MS-B86bl predicts that LiNaRbAsCl6 (#146) (remark: doubtful: it includes the strain energy of another functional's geometry) has a RbLi2AsCl6–RbNa2AsCl6 mixing energy (R-3 endmembers as reference) of 4.436 meV per atom.